First-principles data

Q: What does r2SCAN meta-GGA give for polar orthorhombic (Pca21) ZrO2 ((111) film at +2% biaxial strain, uniform polarization reversal with the polar and spacer layers swapping roles) (remark: not checked against measurements)?
A: The P$_{s}$ = ΔP/2 along the c axis is 45.0 μC/cm².

Task: estimate the DFT (PBEsol) result for polar orthorhombic (Pca21) Hf0.5Zr0.5O2 ((001) film at +3% biaxial strain, one quasi-random Hf16Zr16O64 cell, uniform polarization reversal through the tetragonal structure) (remark: not checked against measurements; the tetragonal structure is no minimum here, so the path may pass by others).
Answer: P$_{s}$ = ΔP/2 along the c axis 41.8 μC/cm²

Task: estimate the DFT (PBEsol) result for gadolinium-doped wurtzite AlN (8.33% of cation sites) (biaxially strained (+1%) (0001) film, single Al$_{44}$Gd$_{4}$N$_{48}$ SQS, coherent polarization reversal through the layered hexagonal phase).
Answer: P$_{s}$ = ΔP/2 along the c axis 121.1 μC/cm²

Q: What does DFT (PBEsol) give for wurtzite Ga0.75Sc0.25N with O on 6.25% of the anion sites and compensating vacancies on 2.08% of the cation sites (stress-free, one quasi-random Ga35Sc12N45O3 cell, uniform polarization reversal through the layered hexagonal structure)?
A: The P$_{s}$ = ΔP/2 along the c axis is 117.1 μC/cm².

Q: What does DFT (PBEsol) give for wurtzite ZnO with Mg on 16.7% of the cation sites ((0001) film at +2% biaxial strain, one quasi-random Zn40Mg8O48 cell, uniform polarization reversal through the layered hexagonal structure)?
A: The P$_{s}$ = ΔP/2 along the c axis is 75.6 μC/cm².

Task: estimate the DFT (PBEsol) result for gallium-doped wurtzite AlN (33.3% of cation sites) (fully relaxed, one Al$_{32}$Ga$_{16}$N$_{48}$ SQS, uniform switching through the layered hexagonal (P6_3/mmc) structure).
Answer: P$_{s}$ = ΔP/2 along the c axis 134.8 μC/cm²

Q: What does r2SCAN+rVV10 give for scandium-doped wurtzite GaN (33.3% of cation sites) (biaxially strained (-2%) (0001) film, single Ga$_{32}$Sc$_{16}$N$_{48}$ SQS, coherent polarization reversal through the layered hexagonal phase)?
A: The P$_{s}$ = ΔP/2 along the c axis is 126.7 μC/cm², the mean displacement of the anion sublattice relative to the cation sublattice is 1.297 Å and the effective charge of an anion over its travel is -2.92 e.

Q: What does r2SCAN+rVV10 give for gadolinium-doped wurtzite GaN (8.33% of cation sites) (biaxially strained (+1%) (0001) film, single Ga$_{44}$Gd$_{4}$N$_{48}$ SQS, coherent polarization reversal through the layered hexagonal phase)?
A: The P$_{s}$ = ΔP/2 along the c axis is 123.1 μC/cm², the mean displacement of the anion sublattice relative to the cation sublattice is 1.222 Å and the effective charge of an anion over its travel is -3.01 e.

Q: What does r2SCAN meta-GGA give for wurtzite AlN with Gd on 16.7% of the cation sites ((0001) film at -1% biaxial strain, one quasi-random Al40Gd8N48 cell, uniform polarization reversal through the layered hexagonal structure)?
A: The P$_{s}$ = ΔP/2 along the c axis is 126.0 μC/cm².

Q: What does r2SCAN+rVV10 give for boron-doped wurtzite GaN (8.33% of cation sites) (biaxially strained (+2%) (0001) film, single Ga$_{44}$B$_{4}$N$_{48}$ SQS, coherent polarization reversal through the layered hexagonal phase)?
A: The P$_{s}$ = ΔP/2 along the c axis is 131.1 μC/cm², the mean displacement of the anion sublattice relative to the cation sublattice is 1.198 Å and the effective charge of an anion over its travel is -3.03 e.

Task: estimate the DFT-LDA result for gallium-doped wurtzite Al$_{0.67}$Sc$_{0.33}$N (8.33% of cation sites) (biaxially strained (+1%) (0001) film, single Al$_{28}$Sc$_{16}$Ga$_{4}$N$_{48}$ SQS, coherent polarization reversal through the layered hexagonal phase).
Answer: P$_{s}$ = ΔP/2 along the c axis 102.1 μC/cm²

Task: estimate the DFT (PBEsol) result for boron-doped wurtzite GaN (16.7% of cation sites) (biaxially strained (-3%) (0001) film, single Ga$_{40}$B$_{8}$N$_{48}$ SQS, coherent polarization reversal through the layered hexagonal phase).
Answer: P$_{s}$ = ΔP/2 along the c axis 153.9 μC/cm²

Q: What does r2SCAN+rVV10 give for Ga-substituted wurtzite Zn$_{0.67}$Mg$_{0.33}$O (cation-site fraction 12.5%) with compensating cation vacancies (cation-site fraction 6.25%) (fully relaxed, one Zn$_{23}$Mg$_{16}$Ga$_{6}$O$_{48}$ SQS, uniform switching through the layered hexagonal (P6_3/mmc) structure)?
A: The P$_{s}$ = ΔP/2 along the c axis is 73.4 μC/cm², the mean displacement of the anion sublattice relative to the cation sublattice is 1.062 Å and the effective charge of an anion over its travel is -2.00 e.

Q: What does DFT (PBEsol) give for boron-doped wurtzite AlN (4.17% of cation sites) (biaxially strained (-2%) (0001) film, single Al$_{46}$B$_{2}$N$_{48}$ SQS, coherent polarization reversal through the layered hexagonal phase)?
A: The P$_{s}$ = ΔP/2 along the c axis is 145.9 μC/cm².

Task: estimate the r2SCAN meta-GGA result for wurtzite-type Al$_{0.75}$Sc$_{0.25}$N substituted with zinc on 6.25% of the cation sites and compensating nitrogen vacancies on 2.08% of the nitrogen sites (fully relaxed, one Al$_{33}$Sc$_{12}$Zn$_{3}$N$_{47}$ SQS, uniform switching through the layered hexagonal (P6_3/mmc) structure).
Answer: P$_{s}$ = ΔP/2 along the c axis 114.3 μC/cm²

Q: What does r2SCAN+rVV10 give for wurtzite-type AlN (stress-free, uniform polarization reversal through the layered hexagonal structure)?
A: The P$_{s}$ = ΔP/2 along the c axis is 135.0 μC/cm², the mean displacement of the anion sublattice relative to the cation sublattice is 1.177 Å and the effective charge of an anion over its travel is -2.97 e.

Q: What does r2SCAN meta-GGA give for yttrium-doped wurtzite GaN (33.3% of cation sites) (biaxially strained (+1%) (0001) film, single Ga$_{32}$Y$_{16}$N$_{48}$ SQS, coherent polarization reversal through the layered hexagonal phase)?
A: The P$_{s}$ = ΔP/2 along the c axis is 100.8 μC/cm².

Task: estimate the r2SCAN meta-GGA result for wurtzite AlN with Sc on 50% of the cation sites ((0001) film at -1% biaxial strain, one quasi-random Al24Sc24N48 cell, uniform polarization reversal through the layered hexagonal structure).
Answer: P$_{s}$ = ΔP/2 along the c axis 96.8 μC/cm²

Task: estimate the r2SCAN+rVV10 result for wurtzite-type ZnO ((0001) layer under equibiaxial strain of 0%, domain-wall-free polarity inversion through the h-BN-like layered structure).
Answer: P$_{s}$ = ΔP/2 along the c axis 85.5 μC/cm², mean displacement of the anion sublattice relative to the cation sublattice 1.252 Å and effective charge of an anion over its travel -1.99 e

Q: What does r2SCAN+rVV10 give for wurtzite Al0.83Sc0.17N with compensating vacancies on 4.17% of the cation sites and compensating vacancies on 4.17% of the N sites (stress-free, one quasi-random Al38Sc8N46 cell, uniform polarization reversal through the layered hexagonal structure)?
A: The P$_{s}$ = ΔP/2 along the c axis is 103.3 μC/cm², the mean displacement of the anion sublattice relative to the cation sublattice is 0.985 Å and the effective charge of an anion over its travel is -3.00 e.

Q: What does r2SCAN meta-GGA give for boron-doped wurtzite Al$_{0.75}$Sc$_{0.25}$N (8.33% of cation sites) (biaxially strained (+3%) (0001) film, single Al$_{32}$Sc$_{12}$B$_{4}$N$_{48}$ SQS, coherent polarization reversal through the layered hexagonal phase)?
A: The P$_{s}$ = ΔP/2 along the c axis is 105.7 μC/cm².

Task: estimate the DFT (PBEsol) result for layer-ordered wurtzite ZnO with Mg on 25% of cation sites, all in every second (0001) cation layer (σ = 0, Zn$_{36}$Mg$_{12}$O$_{48}$ cell, uniform +P → layered hexagonal → −P switching).
Answer: P$_{s}$ = ΔP/2 along the c axis 83.1 μC/cm²

Q: What does DFT-LDA give for gallium-doped wurtzite Al$_{0.75}$Sc$_{0.25}$N (16.7% of cation sites) (biaxially strained (+2%) (0001) film, single Al$_{28}$Sc$_{12}$Ga$_{8}$N$_{48}$ SQS, coherent polarization reversal through the layered hexagonal phase)?
A: The P$_{s}$ = ΔP/2 along the c axis is 106.6 μC/cm².

Q: What does DFT-LDA give for gadolinium-doped wurtzite GaN (50% of cation sites) (fully relaxed, one Ga$_{24}$Gd$_{24}$N$_{48}$ SQS, uniform switching through the layered hexagonal (P6_3/mmc) structure)?
A: The P$_{s}$ = ΔP/2 along the c axis is 88.5 μC/cm².